Calculated properties

[PET-OMat] CrReO4F2 (P1): rise of pressure for each kelvin at fixed volume and 300 K by a learned potential = 1.55 MPa/K
[DFT-HSE06] CsNa5As2 (P-3m1): calculated band gap = 0.00 eV
[DFT-r2SCAN] yttrium oxyselenide (#164): density = 5.54 g/cm³, energy above competing phases = -87 meV/atom, cohesive energy = 6.71 eV/atom
[r2SCAN+D4] AuAsTe (#29): net magnetic moment = 0.00 μB/atom